DFT results

r2SCAN+U gives Al2CeLaO6 (P4/mmm, #123) a calculated bandgap energy of 1.76 eV.
HSE06 gives Al3CrO6 (R3) a calculated bandgap energy of 5.62 eV.